{"formula": "bilayer of α-In2Se3-type In2S3 (fourfold side down) on α-In2Se3-type In2S3 (fourfold side up) with its upper layer shifted 5/6 of the cell's long diagonal from AcBbA AcCbA stacking", "case": "sites lettered from the bottom, anions in capitals, AcBbA BaAcB is at 1/3", "xc": "r2SCAN+rVV10", "remark": "not checked against measurements; a layer's own planes slip at some shifts, so it may keep its form only by symmetry", "energy relative to AcBbA BaAcB stacking [meV per unit cell]": 55.23, "interlayer spacing d (between the facing atomic planes) [Å]": 3.357}
{"formula": "bilayer of α-In2Se3 (fourfold side down) on α-In2Se3 (fourfold side up) midway between AcBbA BaAcB and AcBbA CbBaC stacking", "case": "sites lettered from the bottom, anions in capitals", "xc": "LDA", "remark": "not checked against measurements", "energy relative to AcBbA BaAcB stacking [meV per unit cell]": 17.17, "interlayer spacing d (between the facing atomic planes) [Å]": 3.049}